Simulation summary

With DFT (r2SCAN), we obtain for an In atom (bonded to 6 O; 2.65 Å from the defect) at interstitial H (charge +1; as a hydroxyl; nearest metals Zn at 2.3 Å, In at 2.6 Å, In at 2.6 Å, In at 2.6 Å and In at 3.0 Å) in amorphous In-Ga-Zn-O (In:Ga:Zn = 3:1:1) (remark: not checked against measurements; a learned potential made the glass; the structure isn't a minimum in HSE06; includes a lasting rearrangement of the glass; without the cell's charged background, about 0.2 eV higher per unit of positive charge; with the core hole its sign may differ) an initial-state In 1s binding-energy shift (relative to its element's mean in the defect-free film) of 0.20 eV and an initial-state In 1s binding-energy shift (relative to the same atom without the defect) of 0.29 eV.
Calculations on an In atom (bonded to 7 O; to 6 O without the defect; 3.25 Å from the defect) at interstitial H (charge -1; as a hydroxyl; nearest metals Ga at 2.6 Å, In at 2.7 Å, In at 2.7 Å, In at 2.8 Å and Ga at 3.0 Å) in non-crystalline In-Ga oxide of metal composition In:Ga = 2:1 with DFT (r2SCAN) (remark: not checked against measurements; a learned potential made the glass; it may ionize in a larger cell; metals trap two of the electrons, and in HSE06 such forms are almost never as stable as charge +1; without the cell's charged background, about 0.2 eV higher per unit of positive charge; with the core hole its sign may differ) yield an initial-state In 1s binding-energy shift (relative to its element's mean in the defect-free film) of 0.33 eV and an initial-state In 1s binding-energy shift (relative to the same atom without the defect) of 0.01 eV.
With DFT (r2SCAN), we obtain for an In atom (bonded to 5 O; 3.12 Å from the defect) at interstitial H (charge +1; as a hydroxyl; nearest metals Zn at 2.4 Å, Zn at 2.5 Å, Zn at 2.5 Å, In at 2.8 Å and Zn at 2.9 Å) in amorphous In-Zn oxide (In:Zn = 2:1) (remark: not checked against measurements; a learned potential made the glass; without the cell's charged background, about 0.2 eV higher per unit of positive charge; with the core hole its sign may differ) an initial-state In 1s binding-energy shift (relative to its element's mean in the defect-free film) of 0.24 eV and an initial-state In 1s binding-energy shift (relative to the same atom without the defect) of 0.09 eV.
With DFT (r2SCAN), we obtain for an In atom (bonded to 4 O and 1 H; to 5 O without the defect; 1.89 Å from the defect) at interstitial H (charge -1; as H on metal; nearest metals Zn at 1.6 Å, In at 1.9 Å, Ga at 3.4 Å, Zn at 3.5 Å and Zn at 3.5 Å) in amorphous In-Ga-Zn-O (In:Ga:Zn = 2:1:2) (remark: not checked against measurements; a learned potential made the glass; usually not the lowest form at this charge; without the cell's charged background, about 0.2 eV higher per unit of positive charge; with the core hole its sign may differ) an initial-state In 1s binding-energy shift (relative to its element's mean in the defect-free film) of 0.28 eV and an initial-state In 1s binding-energy shift (relative to the same atom without the defect) of 0.26 eV.
Calculations on an In atom (bonded to 5 O and 1 H; to 6 O without the defect; 2.40 Å from the defect) at an O vacancy holding one H (charge +1; as H on metal; the missing O was bonded to 2 In and 1 Ga; nearest metals Ga at 1.7 Å, In at 2.4 Å, In at 2.6 Å, In at 3.3 Å and In at 3.6 Å) in amorphous In-Ga-Zn oxide (In:Ga:Zn = 4:1:1) with DFT (r2SCAN) (remark: not checked against measurements; a learned potential made the glass; without the cell's charged background, about 0.2 eV higher per unit of positive charge; with the core hole its sign may differ) yield an initial-state In 1s binding-energy shift (relative to its element's mean in the defect-free film) of 0.24 eV and an initial-state In 1s binding-energy shift (relative to the same atom without the defect) of 0.39 eV.